DFT results

At the r2SCAN level, the 119Sn Mössbauer spectrum of Mg4GaSn2 in P1 shows a site-averaged isomer shift δIS (CaSnO3 or SnO2 reference) of 2.24 mm/s.
According to r2SCAN, the 119Sn Mössbauer spectrum of YAg2Sn2 intermetallic in #129 has a site-averaged isomer shift δIS (CaSnO3 or SnO2 reference) of 1.90 mm/s.
At the r2SCAN level, the 119Sn Mössbauer spectrum of RbKAl2Sn2 intermetallic in #99 shows a site-averaged isomer shift δIS (CaSnO3 or SnO2 reference) of 2.05 mm/s.
According to r2SCAN, the 119Sn Mössbauer spectrum of SrCuSn3 intermetallic in #63 has a site-averaged isomer shift δIS (CaSnO3 or SnO2 reference) of 2.05 mm/s.
According to r2SCAN+rVV10, the 119Sn Mössbauer spectrum of Sn2BrCl3 in #12 has a site-averaged isomer shift δIS (CaSnO3 or SnO2 reference) of 3.96 mm/s.
According to r2SCAN, the 119Sn Mössbauer spectrum of V12CrSn3 in Pmmm has a site-averaged isomer shift δIS (CaSnO3 or SnO2 reference) of 1.46 mm/s.
According to r2SCAN, the 119Sn Mössbauer spectrum of Ti2AlSn3 intermetallic in #38 has a site-averaged isomer shift δIS (CaSnO3 or SnO2 reference) of 1.93 mm/s.
According to r2SCAN, the 119Sn Mössbauer spectrum of LaCo2Sn2 intermetallic in #12 has a site-averaged isomer shift δIS (CaSnO3 or SnO2 reference) of 1.74 mm/s.
At the r2SCAN level, the 119Sn Mössbauer spectrum of SrLaNi2Sn4 intermetallic in #38 shows a site-averaged isomer shift δIS (CaSnO3 or SnO2 reference) of 1.86 mm/s.
At the r2SCAN level, the 119Sn Mössbauer spectrum of silver scandium tin selenide (Ag2ScSn3Se6) in #12 shows a site-averaged isomer shift δIS (CaSnO3 or SnO2 reference) of 3.54 mm/s.
According to r2SCAN, the 119Sn Mössbauer spectrum of La2CuSn3 intermetallic in #8 has a site-averaged isomer shift δIS (CaSnO3 or SnO2 reference) of 2.04 mm/s.
At the r2SCAN level, the 119Sn Mössbauer spectrum of La2Au5Sn3 intermetallic in #15 shows a site-averaged isomer shift δIS (CaSnO3 or SnO2 reference) of 1.78 mm/s.
According to r2SCAN, the 119Sn Mössbauer spectrum of In2Sn5 intermetallic in #166 has a site-averaged isomer shift δIS (CaSnO3 or SnO2 reference) of 2.86 mm/s.
At the r2SCAN+rVV10 level, the 119Sn Mössbauer spectrum of Sn4SiAs6 in Cc shows a site-averaged isomer shift δIS (CaSnO3 or SnO2 reference) of 2.25 mm/s.
According to r2SCAN, the 119Sn Mössbauer spectrum of Nb10Sn3Ge3 in Fmm2 has a site-averaged isomer shift δIS (CaSnO3 or SnO2 reference) of 1.55 mm/s.
According to r2SCAN, the 119Sn Mössbauer spectrum of Ba2Ni5Sn4 in C2/m has a site-averaged isomer shift δIS (CaSnO3 or SnO2 reference) of 1.88 mm/s.
At the r2SCAN level, the 119Sn Mössbauer spectrum of SrRu2Sn3 intermetallic in #63 shows a site-averaged isomer shift δIS (CaSnO3 or SnO2 reference) of 1.70 mm/s.
According to r2SCAN, the 119Sn Mössbauer spectrum of Sr2Sn3O8 in C2/m has a site-averaged isomer shift δIS (CaSnO3 or SnO2 reference) of 0.23 mm/s.
According to r2SCAN, the 119Sn Mössbauer spectrum of RhPdSn6 intermetallic in #12 has a site-averaged isomer shift δIS (CaSnO3 or SnO2 reference) of 2.23 mm/s.
According to r2SCAN, the 119Sn Mössbauer spectrum of Tb3Co4Sn13 intermetallic in #223 has a site-averaged isomer shift δIS (CaSnO3 or SnO2 reference) of 2.14 mm/s.
According to r2SCAN, the 119Sn Mössbauer spectrum of Ba2Sn3 intermetallic in #64 has a site-averaged isomer shift δIS (CaSnO3 or SnO2 reference) of 2.23 mm/s.
At the r2SCAN level, the 119Sn Mössbauer spectrum of In7GaSn4 intermetallic in #12 shows a site-averaged isomer shift δIS (CaSnO3 or SnO2 reference) of 2.63 mm/s.
At the r2SCAN level, the 119Sn Mössbauer spectrum of Dy3Ag4Sn4 intermetallic in #71 shows a site-averaged isomer shift δIS (CaSnO3 or SnO2 reference) of 1.71 mm/s.
According to r2SCAN, the 119Sn Mössbauer spectrum of La2MnPd3Sn4 intermetallic in #115 has a site-averaged isomer shift δIS (CaSnO3 or SnO2 reference) of 1.74 mm/s.